## 4H-silicon carbide, Be–P complex (BeSi–PSi), 4H polytype, charge 0, spin 1/2, on the hexagonal site of Si and the quasi-cubic site of Si, about C1 symmetry, nucleus: Si with 4 C at 1.86 to 1.90 Å, 1.86 Å from the atom with the most spin, the highest in isotropic coupling's size of 3 such
DD-PBE0 on HSE06 geometries results
remark: the isotropic part lacks core polarization
²⁹Si isotropic hyperfine coupling constant: 25.5 MHz
b(²⁹Si) (A∥ = a + 2b): -1.07 MHz